Calculated properties

Within DFT-r2SCAN, Mn3Co3Ga2 (R3m) is found to have a spin polarization of the current (negative for minority spin) of 79 %, a minimum plasma energy ħω_p over all directions of 2.07 eV, a maximum directional plasma frequency ωp,max of 3.43 eV, a ρλ of 21.5 10⁻¹⁶ Ω m², a product of bulk resistivity and mean free path along the most favourable axis of 17.2 10⁻¹⁶ Ω m² and a resistivity × electron MFP, worst axis of 42.9 10⁻¹⁶ Ω m².